Calculated properties

Compound & Space group & System & Method & Remark & Result \\
\hline
dissociation step O2(a) → 2 O(a) over Ir(111) with a Cp ligand density of 1.9 nm⁻² & - & A = 1.61 nm² & rev-vdW-DF2 & this method missed its lab check on clean surfaces' barriers; the layer has a lower arrangement that the search missed & reverse activation barrier from the separately adsorbed products 2.34 eV \\
reaction Si3H8* → SiH3SiH2* + SiH3* on Ru/Si-terminated CsCl-type RuSi(110) precovered with 7.2 Cl per nm² & - & A = 0.97 nm² & optB88-vdW//rev-vdW-DF2 & the same calculation in rev-vdW-DF2 missed its lab check on clean surfaces' barriers; the surface itself rearranges; the layer rearranges into a higher form than its reference, and a lower one may exist; it may split as it lands; only an estimate, as no saddle converged & activation barrier from the adsorbed reactant 0.69 eV \\
molybdenite (molybdenum disulfide) & P63/mmc & substitutional O on the S site neighboring substitutional F on the S site, 2H polytype, at the measured lattice, charge 0, Cs symmetry, local vibrational mode: the 2nd highest of 4 & DFT-r2SCAN & - & share of the mode's kinetic energy (on the defect's O) 0.88; share of the mode's kinetic energy (on a Mo 2.05 Å from the defect's O) 0.05; share of the mode's kinetic energy (on a Mo 2.04 Å from the defect's O) 0.04; angle of the motion from the c axis (for the defect's O) 88 degrees \\
complex of one nitrogen vacancy and 2 hydrogen atoms near the interface of Al2O3 on Al0.25Ga0.75N(0001) & - & Ga-face Al0.25Ga0.75N(0001)/Al2O3, interface no. 1, 1.5 Å on the Al0.25Ga0.75N side & TASK & one site in one model; a metastable level in HSE06; the same calculation in HSE06 missed its lab check & transition level above valence band of Al0.25Ga0.75N (+1/0) 3.05 eV; transition level above valence band of Al0.25Ga0.75N (0/-1) 2.21 eV \\
bare Ta(110) & - & ordered monolayer of the phosphonic acid C4H11O3P (R-PO(OH)2 → RPO3* + H2, R = butyl), 3.72 molecules per nm², 2 per cell & rev-vdW-DF2 & - & number of gauche bonds in the tails 0 per cell; mean number of bonds to the surface 5 per molecule; mean bond length from the molecule's O to the surface's Ta 2.25 Å \\
amorphous In-Ga-Zn oxide (In:Ga:Zn = 2:1:3) & - & O atom (neighbours Zn at 1.89 Å (which has 4 O), Zn at 1.96 Å (5 O), Zn at 2.09 Å (5 O), In at 2.12 Å (4 O); 2.89 Å from the defect) at interstitial H (charge -1; as H on metal; nearest metals In at 1.8 Å, Zn at 2.4 Å, Zn at 2.5 Å, In at 2.8 Å and Zn at 3.0 Å) & DFT-r2SCAN & not checked against measurements; a learned potential made the glass; usually not the lowest form at this charge; without the cell's charged background, about 0.2 eV higher per unit of positive charge; with the core hole its sign may differ & initial-state O 1s binding-energy shift (relative to its element's mean in the defect-free film) 0.06 eV; initial-state O 1s binding-energy shift (relative to the same atom without the defect) -0.48 eV \\
amorphous In-Ga oxide (In:Ga = 3:1) & - & O atom (bonded to 4 In; 3.29 Å from the defect) at an O vacancy holding one H (charge +1; as H on metal; the missing O was bonded to 4 In; nearest metals In at 2.2 Å, In at 2.3 Å, In at 2.3 Å, In at 2.4 Å and In at 3.6 Å) & HSE06 on r²SCAN geometries & such values missed their lab check; a learned potential made the glass & quadrupole coupling C_Q of ¹⁷O -2.83 MHz \\
clean nickel (111) surface & - & ordered monolayer of the thiol C11H22S (R-SH → RS* + ½ H2, R = undec-10-enyl), grafting density 5.5 molecules/nm², 2 per simulation cell & optB88-vdW on rev-vdW-DF2 geometries & this kind of calculation missed its lab check; such changes were mostly too negative; noisy by about 0.05 eV & change in work function on coating -1.42 eV \\
zinc-blende Ge0.5Si0.5 & F-43m & substitutional O on the Ge site, q=-1, 1 unpaired electron, O off its site, interstitial-plus-vacancy-like, ordered cell & PBEsol (partly with r²SCAN force constants) + T-matrix & not checked against measurements; leaves out scattering by the defect's spin or reorientation; from a small supercell, whose images affect the defect strongly; the real, disordered material conducts heat much less well; rough, as an atom is too loosely held to be harmonic; the force constants are rough & lowest resonant phonon-scattering frequency (sharp or broad, from the scattering phase shifts) 1.9 THz \\
argutite (germanium dioxide) & - & substitutional Au on the Ge site, charge +1, atom: Ge with 6 O at 1.85 to 1.90 Å, 3.5 Å from the defect & PBEsol ΔSCF on r²SCAN geometries & such values missed their lab check & core-level Ge 2p binding-energy shift (relative to the perfect crystal) 0.29 eV \\
bare Pd(111) surface & - & N atom (in F2N; bonded to 2 F, and to Pd of the surface) of reacted NF3 (split into F2N (on Pd) and F (on Pd)), surface concentration Γ = 0.95 nm⁻² & PBEsol ΔSCF on r²SCAN+rVV10 geometries & not checked against measurements; other products may be lower & core-level N 1s binding-energy shift (relative to N bonded to 3 F in gaseous NF3, after adding the adsorbate-free surface's work function) -7.90 eV \\
gaseous Ru(NH2)3 & - & name: triamidoruthenium & binary-encounter-Bethe (BEB) theory on Hartree-Fock orbitals with an ωB97M-V threshold & not checked against measurements & electron-impact ionization rate coefficient (Maxwellian electrons, kT = 2 eV) 5.8e-16 m³/s; electron-impact ionization rate coefficient (Maxwellian electrons, kT = 3 eV) 3.8e-15 m³/s \\
bare (001) face of tetragonal W2N adopting the β-Mo2N structure & - & ordered monolayer of the thiol C8H18S (R-SH → RS* + ½ H2, R = octyl) & BEEF-vdW on rev-vdW-DF2 geometries & this kind of calculation missed its lab check & packing density with the lowest energy per molecule (out of 3.64 and 5.46) 3.64 molecules/nm² \\
amorphous In-Ga-Zn oxide (In:Ga:Zn = 1:4:1) & - & O atom (bonded to 3 Ga; 3.80 Å from the defect) at an O vacancy holding two H (charge +2; as one H on metal and a hydroxyl; the missing O was bonded to 1 In, 1 Ga and 1 Zn; nearest metals Ga at 2.0 Å, In at 2.2 Å, Zn at 2.2 Å, Ga at 3.2 Å and Ga at 3.8 Å) & DFT-r2SCAN & not checked against measurements; a learned potential made the glass; without the cell's charged background, about 0.2 eV higher per unit of positive charge; with the core hole its sign may differ & initial-state O 1s binding-energy shift (relative to its element's mean in the defect-free film) 0.62 eV; initial-state O 1s binding-energy shift (relative to the same atom without the defect) 0.23 eV \\
w-aluminum nitride & - & substitutional Zr on the Al site neighboring substitutional Be on the Al site, charge +1, spin 1/2, about C1 symmetry, nucleus: Al with 4 N at 1.87 to 1.89 Å, 1.88 Å from the atom with the most spin & DFT-HSE06 & the isotropic part lacks core polarization & isotropic ²⁷Al hyperfine coupling a -27.9 MHz; axial ²⁷Al hyperfine coupling b (A∥ = a + 2b) 1.14 MHz \\
amorphous oxide with a metal composition of In:Ga:Zn = 10:1:1 & - & O atom (neighbours Zn at 1.86 Å (which has 4 O), In at 2.08 Å (6 O), In at 2.14 Å (4 O); 2.7 Å from the defect) at an O vacancy (charge 0; the missing O was bonded to 2 In, 1 Ga and 1 Zn; nearest metals In at 1.4 Å, Ga at 1.7 Å, In at 2.5 Å, Zn at 2.6 Å and In at 3.5 Å) & r²SCAN with half a core hole & such values missed their lab check; a learned potential made the glass & shift of the onset of the O K-edge absorption (relative to the same atom without the defect) -0.29 eV; shift of the centroid of the O K-edge absorption (relative to the same atom without the defect) 0.23 eV \\
ZrCp(NMe2)3 adsorbed on bare bixbyite Y2O3(111) & - & coverage 0.52 × 10¹⁴ cm⁻², molecular state & ωB97M-V//r²SCAN+rVV10 & not checked against measurements & adsorption energy (negative if bound) -3.19 eV \\
2H-WSe2 (P63/mmc) with Br on 2.08% of the Se sites (6.7×10²⁰ cm⁻³) & - & bulk layered crystal, periodic array of neutral dopants, at the undoped r2SCAN+rVV10 lattice, no spin-orbit coupling & LAK on r²SCAN+rVV10 geometries & the same calculation in HSE06 missed its lab check & optical effective mass (undoped host with as many electrons in rigid bands) 0.568 m_e; unscreened plasma energy (undoped host with as many electrons in rigid bands) 1.28 eV \\
Zr(MeCp)2(CH3) adsorbed on Al-terminated D023-ZrAl3(110) & - & - & optB88-vdW//rev-vdW-DF2 & the same calculation in rev-vdW-DF2 missed its lab check; some starts fell apart, so it may be short-lived & formation energy (against Zr(s), CH4(g) and H2(g)) 9.70 eV \\
phosphorus vacancy near the heterointerface of pseudomorphic In0.5Ga0.5P grown on GaAs(001) & - & 6.3 angstroms inside the In0.5Ga0.5P from interface 1, at a site with 2 Ga and 2 In bonds & DFT-HSE06 & one site in one model; a metastable level; this method missed its lab check & vertical level above valence band of GaAs (charge +1 to 0) 1.31 eV; relaxation energy after the vertical transition (charge +1 to 0) 0.47 eV; vertical level above valence band of GaAs (charge 0 to +1) 0.44 eV; relaxation energy after the vertical transition (charge 0 to +1) 0.40 eV; mass-weighted displacement ΔQ between the charge states (+1/0) 5.2 amu^½ Å \\
Ta substituting for Ti at the (113) twin boundary in C54 TiSi2 & - & 1.4 solutes/nm², a < b < c setting & DFT-PBEsol & not checked against measurements; the solute's site lies off the boundary plane & segregation energy from the same sort of site in bulk TiSi2 (negative if bound) (most stable site) 0.12 eV \\
gas-phase reaction Ru(Me-amd)2 + H2O → Ru(OH)(Me-amd) + HMe-amd & - & Me-amd: N,N'-dimethylacetamidinato & transition-state theory on ωB97M(2)//PBE0-D3(BJ) & not checked against measurements; the saddle lies below the separated products; the barrier from the reactants' complex may be much higher & log10 of the rate per molecule in s⁻¹ under 100 Pa of the co-reactant (300 °C) -2.7; log10 of the rate per molecule in s⁻¹ under 100 Pa of the co-reactant (400 °C) -0.8 \\
hydroxylated hexagonal La2O3(0001), with 10.0 OH per nm² & - & band of the Mo-O stretch of O bonded to three La and Mo (mixed with the symmetric La-O stretch of O bonded to three La and Mo; one mode per cell) at the reacting site after the step O-H* + MoO2Cl2 → O-MoO2Cl* + HCl, 1.2 nm² cell & r²SCAN+rVV10 & such values missed their lab check in r2SCAN+rVV10; one of several forms of this termination; the product may have lower forms & harmonic wavenumber 740 cm-1; harmonic wavenumber with D in place of H 744 cm-1 \\
amorphous InGaZnO4 & - & O atom (neighbours Ga at 1.87 Å (which has 5 O), In at 1.99 Å (5 O), In at 2.17 Å (6 O); 2.56 Å from the defect) at an O vacancy (charge +2; the missing O was bonded to 2 In and 2 Ga; nearest metals In at 2.2 Å, Ga at 2.3 Å, Ga at 2.4 Å, In at 2.7 Å and Ga at 3.3 Å) & HSE06 on r²SCAN geometries & such values missed their lab check; a learned potential made the glass & quadrupole coupling C_Q of ¹⁷O 5.47 MHz; field-gradient asymmetry η 0.86 \\
homogeneous gas-phase protolytic reaction between Sn(CH3O)2Cl2 and CH3OH producing Sn(CH3O)3Cl and HCl & - & - & ωB97M-V//ωB97X-D3(BJ) & - & Eckart tunneling factor at the highest transition state (100 °C) 1; Eckart tunneling factor at the highest transition state (200 °C) 1; Eckart tunneling factor at the highest transition state (300 °C) 1; Eckart tunneling factor at the highest transition state (400 °C) 1 \\
gas-phase protolysis Pt(CH2CHCH2)2 + CH3C(O)OH → Pt(CH2CHCH2)(CH3C(O)O) + CH3CHCH2 & - & - & ωB97X-D3(BJ) & - & Pt-C distance (reacting bond in the first reactant) 2.11 Å; Pt-C Mayer bond order (reacting bond in the first reactant) 1.77; Hirshfeld charge on the Pt in the first reactant 0.27 e; H-O distance (reacting bond in the second reactant) 0.97 Å; H-O Mayer bond order (reacting bond in the second reactant) 0.95 \\
monoclinic zirconia & - & substitutional Al on the Zr site, q = -1 & DFT-HSE06 & - & distance from Al to O (the 4th to 5th nearest O) 2.04 Å; stretching force constant between Al and O (the 4th to 5th nearest O) -1.1 eV/Å²; stretching force constant between Al and O (the 6th nearest O) -3.6 eV/Å² \\
zircon (ZrSiO4) & - & substitutional P on the Si site neighboring substitutional N on the O site, charge +1, spin 1/2, about Cs symmetry, nucleus: P with 3 O at 1.54 Å and 1 N at 1.63 Å, part of the defect, 1.63 Å from the atom with the most spin & PBEsol on HSE06 geometries & the isotropic part lacks core polarization; in a test radical the isotropic part was over 25% off the all-electron value & isotropic ³¹P hyperfine coupling a -76.7 MHz; axial ³¹P hyperfine coupling b (A∥ = a + 2b) -2.07 MHz \\
slab of Ge(110) whose top-layer atoms are each capped with one F & - & etch step (*Ge)(*GeF)2GeF + HCl(g) → (*Ge)(*GeF)GeClF + *GeHF (HCl breaking the Ge-Ge chain bond), in-plane cell area of 1.36 nm² & rev-vdW-DF2//r²SCAN+rVV10 & not checked against measurements & adsorption energy before reaction (negative if bound) -0.29 eV; reaction energy (from the separated reactants to the product) 0.46 eV \\
polar orthorhombic (Pca21) HfO2 with La on 12.5% of the cation sites and compensating vacancies on 3.12% of the O sites, with the dopants filling adjacent cation planes in turn, normal to the polar phase's b axis & - & mechanically free Hf28La4O62 cell, single-domain switching by way of Pbcm, oxygen traversing the cation layers & r²SCAN+rVV10 & includes an atom's hop to another site & volume per cation site (at the transition state) 34.10 Å³; theoretical band gap (at the transition state) 3.83 eV \\
Pmc21 MgZnO2 doped with 2.6×10^21 cm^-3 Ce on Mg sites (12.5% substitution) & - & long-range-ordered alloy, regularly spaced neutral dopants, constrained to the pristine r2SCAN cell, no SO coupling & LAK on r²SCAN geometries & not checked against measurements & shift of the valence band edge on doping (aligned at the host's cores) -0.105 eV; spectral weight kept by the valence band edge 87 %; share of the valence band edge on Ce 0.4 %; spin splitting of the valence band edge (minority minus majority) 0.002 eV; shift of the conduction band edge on doping (aligned at the host's cores) 0.023 eV; spectral weight kept by the conduction band edge 88 % \\
gaseous GaH2(OEt) & - & name: ethoxodihydridogallium & binary-encounter-Bethe (BEB) theory on G0W0 levels//ωB97X-D3(BJ) & not checked against measurements & total electron-impact ionization cross section at 100 eV 11.3 Å²; total electron-impact ionization cross section at 200 eV 9.33 Å²; total electron-impact ionization cross section at 500 eV 5.77 Å²; total electron-impact ionization cross section at 1000 eV 3.62 Å² \\